Calculated properties

ordered Ba0.5Sr0.5Al4 (C2/m), neutral missing Al atom (site 1 of 3), 30-atom cell by DFT (PBE) (remark: doubtful) => total magnetization of the cell 0.472 μB, maximum local spin moment 0.014 μB
Ti3CN2(10-10) (P-3m1), 5.2 Å film by revPBE => DOS within ~0.2 eV of EF 0.471 states/eV per atom
rutile GeO2(101) (P4_2/mnm), 9.7 Å film by HSE06@PBE => E_vac − E_CBM 4.99 eV
ordered Ga0.75Al0.25As(11-20) (P3m1), 10.0 Å film by DFT (PBE) => VBM depth below vacuum 5.16 eV